DFT-r2SCAN gives MoAs₂ [C2/m, monoclinic] a density of states within about 0.2 eV of the Fermi level of 0.312 states/eV per atom.
DFT-PBEsol gives the (0 0 1) B1 VC surface (16.5 Å slab) a density of states within about 0.2 eV of the Fermi level of 0.549 states/eV per atom.
DFT (LDA) predicts that a (110) film of Hg₂K (t ≈ 9 Å, outermost Hg atoms replaced with Au) has a density of states within about 0.2 eV of the Fermi level of 0.351 states/eV per atom.
DFT-PBE predicts that a (010) film of NiIrSi₂ (about 12 Å thick, orientation given in the ordered crystal's axes, with palladium in place of the outermost iridium) has a density of states within about 0.2 eV of the Fermi level of 0.408 states/eV per atom.
DFT-PBEsol gives the (0 0 1) Ta₂HfC₃ surface [I4/mmm, tetragonal] (6.7 Å slab) (remark: doubtful) a density of states within about 0.2 eV of the Fermi level of 0.233 states/eV per atom.
DFT-PBE gives a (111) film of Ru (about 11 Å thick, with Au for the outermost Ru) a density of states within about 0.2 eV of the Fermi level of 0.803 states/eV per atom.
DFT-PBE gives Cu₄Ni [C2/m, monoclinic] a density of states within about 0.2 eV of the Fermi level of 0.478 states/eV per atom.
DFT-PBEsol gives the (110) surface of NiCuSe2S2 [P2/m] (5.8 Å film) a density of states within about 0.2 eV of the Fermi level of 0.604 states/eV per atom.
DFT-PBEsol gives the (0 1 0) ordered TaW₀.₅Mo₀.₅Si₄ surface [Cmm2, orthorhombic] (4.0 Å slab) a density of states within about 0.2 eV of the Fermi level of 0.989 states/eV per atom.
DFT-r2SCAN predicts that the (0 1 0) WTa₂CN₂ surface [Amm2, orthorhombic] (4.4 Å slab) has a density of states within about 0.2 eV of the Fermi level of 0.793 states/eV per atom.
DFT-r2SCAN predicts that the (1 0 1) Sn₂Mn surface [I4/mcm, tetragonal] (10.3 Å slab) has a density of states within about 0.2 eV of the Fermi level of 0.580 states/eV per atom, a spin polarisation near the Fermi level of -32.00 % and a largest spin moment on one atom of 3.472 μB.
DFT-PBE gives a (0001) film of AuMg₃ (t ≈ 13 Å, outermost Mg atoms replaced with Ag) a density of states within about 0.2 eV of the Fermi level of 0.409 states/eV per atom.
DFT-PBE gives K [Im-3m] a density of states within about 0.2 eV of the Fermi level of 0.724 states/eV per atom and a mean Fermi velocity of 8.385 10⁵ m/s.
DFT-r2SCAN gives the (11-20) WTaN₂ surface [P-6m2, hexagonal] (4.3 Å slab) a density of states within about 0.2 eV of the Fermi level of 0.687 states/eV per atom.
DFT-PBEsol predicts that Al₂CuCo [Pmn2₁, orthorhombic] has a density of states within about 0.2 eV of the Fermi level of 0.463 states/eV per atom.
DFT-PBEsol gives the (1 1 0) PbMg surface [P4/mmm, tetragonal] (13.1 Å slab) a density of states within about 0.2 eV of the Fermi level of 0.473 states/eV per atom.